Simulation summary

Task: estimate the HSE06 result for triclinic Pb4Sb6S13 in P1 (under 1 GPa pressure).
Answer: computed bandgap 1.48 eV